W₃Ti intermetallic (space group #40), on the lattice of W3Mo / PBEsol / bulk resistivity at room temperature: 80 uOhm cm